Computed values

an isolated Mo adatom at the B-type step (triangular microfacet) on Pd(111) was studied in transition-state theory on RPBE with PBEsol's prefactor (remark: the same calculation in r2SCAN+rVV10 missed its lab check on barriers; the adatom is metastable, as it's lower once it enters or rearranges the surface; functionals disagree on its spin; the slab's magnetism may be an artefact), where its Γ_hop per path for step descent at 25 °C equals 0.014 s⁻¹, its Γ_hop per path for step descent at 100 °C equals 12 s⁻¹, its Γ_hop per path for step descent at 250 °C equals 27000 s⁻¹ and its Γ_hop per path for step descent at 400 °C equals 1.9e+06 s⁻¹.
Within transition-state theory on PBEsol with r2SCAN+rVV10's prefactor, an isolated osmium adatom at an A step on Os(0001) (remark: the same calculation in r2SCAN+rVV10 missed its lab check on barriers) is found to have a Γ_hop per path for step descent at 25 °C of 7.5e-08 s⁻¹, a Γ_hop per path for step descent at 100 °C of 0.00071 s⁻¹, a Γ_hop per path for step descent at 250 °C of 24 s⁻¹ and a Γ_hop per path for step descent at 400 °C of 7900 s⁻¹.
Within transition-state theory on r2SCAN+rVV10, a single Zr adatom at an A step (with a square microfacet) of Al(111) (remark: this method missed its lab check on barriers; the adatom is metastable, as it's lower once it enters or rearranges the surface) is found to have a Γ_hop per path for step descent at 25 °C of 8.8e-11 s⁻¹, a Γ_hop per path for step descent at 100 °C of 2.7e-06 s⁻¹, a Γ_hop per path for step descent at 250 °C of 0.36 s⁻¹ and a Γ_hop per path for step descent at 400 °C of 250 s⁻¹.
Ir adatom at a close-packed W(110) step was studied in transition-state theory on PBEsol with r2SCAN+rVV10's prefactor (remark: the same calculation in r2SCAN+rVV10 missed its lab check on barriers), where its Γ_hop per path for step descent at 25 °C equals 2.8e-10 s⁻¹ and its Γ_hop per path for step descent at 100 °C equals 6.2e-06 s⁻¹.
an isolated Sn adatom at the B-type step (triangular microfacet) on Rh(111) was studied in transition-state theory on r2SCAN+rVV10 with PBEsol's prefactor (remark: this method missed its lab check on barriers; the slab's magnetism may be an artefact), where its Γ_hop per path for step descent at 25 °C equals 430 s⁻¹, its Γ_hop per path for step descent at 100 °C equals 34000 s⁻¹, its Γ_hop per path for step descent at 250 °C equals 5.1e+06 s⁻¹ and its Γ_hop per path for step descent at 400 °C equals 8.1e+07 s⁻¹.
a single Ru adatom at a close-packed step of Nb(110) was studied in transition-state theory on PBEsol (remark: the same calculation in r2SCAN+rVV10 missed its lab check on barriers; the adatom is metastable, as it's lower once it enters or rearranges the surface), where its Γ_hop per path for step descent at 25 °C equals 1.7e-14 s⁻¹, its Γ_hop per path for step descent at 100 °C equals 2.8e-09 s⁻¹, its Γ_hop per path for step descent at 250 °C equals 0.0024 s⁻¹ and its Γ_hop per path for step descent at 400 °C equals 4.7 s⁻¹.
Within transition-state theory on r2SCAN+rVV10, the Ti monomer at an A step (square microfacet) on Mg(0001) (remark: this method missed its lab check on barriers; the search for paths was incomplete; the adatom is metastable, as it's lower once it enters or rearranges the surface; a saddle lies slightly off the traced path) is found to have a Γ_hop per path for step descent at 25 °C of 1800 s⁻¹, a Γ_hop per path for step descent at 100 °C of 130000 s⁻¹, a Γ_hop per path for step descent at 250 °C of 1.6e+07 s⁻¹ and a Γ_hop per path for step descent at 400 °C of 2.4e+08 s⁻¹.
Within transition-state theory on PBEsol with r2SCAN+rVV10's prefactor, an isolated Ir adatom at the B-type step (triangular microfacet) on Re(0001) (remark: the same calculation in r2SCAN+rVV10 missed its lab check on barriers) is found to have a Γ_hop per path for step descent at 25 °C of 7200 s⁻¹, a Γ_hop per path for step descent at 100 °C of 380000 s⁻¹, a Γ_hop per path for step descent at 250 °C of 3.5e+07 s⁻¹ and a Γ_hop per path for step descent at 400 °C of 4.3e+08 s⁻¹.
Within transition-state theory on PBEsol, a single Fe adatom at a close-packed step of Ta(110) (remark: the same calculation in r2SCAN+rVV10 missed its lab check on barriers; a lower route may have been missed) is found to have a Γ_hop per path for step descent at 25 °C of 8.6e-13 s⁻¹, a Γ_hop per path for step descent at 100 °C of 7.8e-08 s⁻¹, a Γ_hop per path for step descent at 250 °C of 0.035 s⁻¹ and a Γ_hop per path for step descent at 400 °C of 47 s⁻¹.
Within transition-state theory on r2SCAN+rVV10, Cu adatom at a close-packed Pt(100) step (remark: this method missed its lab check on barriers; the program warned about an electronic state) is found to have a Γ_hop per path for step descent at 25 °C of 0.0021 s⁻¹, a Γ_hop per path for step descent at 100 °C of 2.4 s⁻¹, a Γ_hop per path for step descent at 250 °C of 7700 s⁻¹ and a Γ_hop per path for step descent at 400 °C of 670000 s⁻¹.